compound & symmetry & system & theory & remark & result \\
\hline
Zn$_2$CaO$_3$ & Immm, #71 & - & HSE06 & - & elastic Debye temperature 479.4 K \\
InB$_3$NP$_3$ & Pm, #6 & - & BEEF-vdW & - & volume 13.7 Å³ per atom \\
Ta5NbC2As2 & Amm2 & - & r2SCAN & - & volume 14.7 Å³ per atom \\
Ni$_5$GeSi & P4/mmm, #123 & - & r2SCAN & - & lattice constant a 3.620 Å; lattice constant c 6.134 Å; density 8.143 g/cm³; mean distance to the nearest neighbour 2.327 Å \\
stannic selenide & R$\bar{3}$m, #166 & constrained to the ZrSe$_2$ lattice & r²SCAN+D3(BJ) & - & shear modulus (Hill average) 19.09 GPa; Young's modulus (Hill average) 48.27 GPa; elastic constant C11 119.2 GPa; elastic constant C12 30.73 GPa; elastic constant C13 12.23 GPa \\
GaCu$_2$PtSc$_4$ & R$\bar{3}$m, #166 & - & PET-OMat-S (machine-learned potential) & - & bulk modulus 97 GPa \\
Cr$_2$Ca$_2$O$_5$ & P4/mmm, #123 & - & r2SCAN & not the ground state & volume 11.8 Å³ per atom \\
Sn$_3$CuAgAu$_7$ & Imm2, #44 & ε = +2.4% along [010], all other strain components zero & HSE06 & - & calculated band gap 0.00 eV \\